{"compound": "the transition state in the aqueous cleavage of the Si-O bond of SiH3-OSiH3 (a cluster model of hydrogen silsesquioxane) by water (helped by H3PO4)", "system": "3 further explicit waters, etchant at 1 mol/L, direct path with no adduct; at this point: Si-O forms, Si-O breaks and 3 H transfers", "method": "B3LYP-D4/C-PCM", "distance between the central Si and the leaving O [Å]": 2.054, "unsigned wavenumber of the imaginary mode [cm-1]": 514, "incipient Si–O bond length [Å]": 1.833, "∠(incoming group···central atom–leaving group) [°]": 178}
{"compound": "third transition state in the aqueous cleavage of the Si-O bond of Si(OSiH3)3-OH (a cluster model of SiO2) by HF with H3PO4", "system": "3 further explicit waters, etchant at 1 mol/L, its parts already together, associative path; at this point: 2 H transfers", "method": "B3LYP-D4/C-PCM", "distance between the central Si and the leaving O [Å]": 1.683, "unsigned wavenumber of the imaginary mode [cm-1]": 226}
{"compound": "the second transition state in the aqueous cleavage of the Si-O bond of SiF3-OSiH3 (a cluster model of SiO2) by HF2⁻ with NH4⁺", "system": "3 further explicit waters, etchant at 1 mol/L, its parts already together, associative path; at this point: Si-F forms and 3 H transfers", "method": "B3LYP-D4/C-PCM", "distance between the central Si and the leaving O [Å]": 1.691, "unsigned wavenumber of the imaginary mode [cm-1]": 67, "incipient Si–F bond length [Å]": 2.535, "∠(incoming group···central atom–leaving group) [°]": 80}
{"compound": "complex between the products CH₃OH and Si(OH)(OSiH₃)₃ of the gas-phase reaction of H₂O with Si(OCH₃)(OSiH₃)₃", "system": "singlet; second reactant: a molecular model of a methoxy group; surface modeled: silica", "method": "ωB97X-D3(BJ)", "distance between the Si and O atoms that become bonded in the reaction [Å]": 1.65, "Mayer bond order of the Si–O bond formed in the reaction": 1.24}
{"compound": "first transition state in the aqueous cleavage of the Si-O bond of Si(CH3)(OH)2-OSiH3 (a cluster model of a low-k organosilicate) by water (helped by F⁻)", "system": "3 further explicit waters, etchant at 1 mol/L, associative path; at this point: Si-O forms", "method": "B3LYP-D4/C-PCM", "distance between the central Si and the leaving O [Å]": 1.698, "unsigned wavenumber of the imaginary mode [cm-1]": 116, "incipient Si–O bond length [Å]": 2.288, "∠(incoming group···central atom–leaving group) [°]": 175}
{"compound": "third transition state in the aqueous cleavage of the Si-O bond of Si(OH)2-O in the ring Si(OH)2O(SiH2O)2 (a cluster model of strained SiO2) by water", "system": "3 further explicit waters, in pure water, associative path; at this point: Si-O breaks and H transfer", "method": "B3LYP-D4/C-PCM", "distance between the central Si and the leaving O [Å]": 1.949, "unsigned wavenumber of the imaginary mode [cm-1]": 571}
{"compound": "second transition state in the aqueous cleavage of the Si-O bond of SiF3-OAs(OH)2 (a cluster model of arsenic-doped oxide) by F⁻", "system": "3 further explicit waters, etchant at 1 mol/L, associative path; at this point: Si-O forms", "method": "B3LYP-D4/C-PCM", "distance between the central Si and the leaving O [Å]": 1.694, "unsigned wavenumber of the imaginary mode [cm-1]": 89, "incipient Si–O bond length [Å]": 2.900, "∠(incoming group···central atom–leaving group) [°]": 76}
{"compound": "second intermediate in the aqueous cleavage of the Si-O bond of SiF3-OSO2OH (a cluster model of SiO2 in sulfuric acid) by water", "system": "3 further explicit waters, in pure water, associative path; at this point: adduct", "method": "B3LYP-D4/C-PCM", "distance between the central Si and the leaving O [Å]": 1.841}